Computed values

Calculations on triclinic As1 Mo2 Na1 O12 V2 in P-1 with r²SCAN+rVV10 yield a V/N of 14.6 Å³/atom.

With r²SCAN+rVV10, we obtain for Sc2Zr5S13 in P-1 a magnetization M of 0.00 μB/atom.

With QSGW with the vertex, we obtain for monoclinic Si1 Ta2 Te4 in P21/c an E_g (QSGW with vertex corrections) of 0.19 eV and a smallest direct gap in vertex-corrected quasiparticle self-consistent GW of 0.62 eV.

Calculations on rhombohedral Al2 N7 Ti8 in R-3m with r2SCAN yield a calculated bandgap energy of 0.00 eV.

Calculations on the hexagonal Bi1 Pt2(10-11) surface in P63/mmc with r²SCAN+rVV10 (remark: perhaps lowered by a distortion) yield a surface energy per unit area of 0.48 J/m2.

Calculations on Ba2PdO3 in Immm with HSE06 yield a calculated smallest direct band-gap energy E_g,dir of 2.18 eV, a ρ of 6.83 g/cc and an energy relative to competing phases of -40 meV atom⁻¹.

With r2SCAN, we obtain for K3Zr8O8N4 in P-3m1 a formation energy of -2.57 eV atom⁻¹.

With r2SCAN, we obtain for the (0001) surface of V12Co8ZnSi3 in R-3m a surface energy per unit area of 2.57 J/m2.

With r²SCAN+rVV10, we obtain for the orthorhombic Be1 Te4 Zn3(2 1 0) surface in Pmn21 an ionisation energy of 5.43 eV.

Calculations on tetragonal Al1 Sc1 Zr2 in P4/mmm with r2SCAN yield a shear modulus μ of 48 GPa and a Young's modulus E of 122 GPa.

With r²SCAN+U, we obtain for Mg3Cr2O8 in Cmce a maximum on-site magnetic moment of 0.85 μ_B, a μ_0M_s of 0.16 T and an energy of the lowest non-ferromagnetic order relative to the ferromagnetic state of 5 meV per magnetic atom.

With r²SCAN+U, we obtain for the rhombohedral molybdic anhydride(21-31) surface in R3c a surface energy per unit area of 0.62 J/m2.

Calculations on NiCoCrNbO6 in R3 with r²SCAN+rVV10 yield a bulk modulus B of 219 GPa.

Calculations on monoclinic Be2 Cd5 O7 in C2 with r2SCAN yield a shear modulus μ of 36 GPa and a Young's modulus E of 99 GPa.

With HSE06+D3, we obtain for monoclinic Li3(CO3)(OH) in P21/c a V/N of 8.7 Å³/atom.

With r2SCAN, we obtain for interstitial He in tetragonal Ni1 Si1 Te1 Zr1 in P4/nmm a change in total magnetic moment of the cell on adding one He atom of 0.00 μ_B.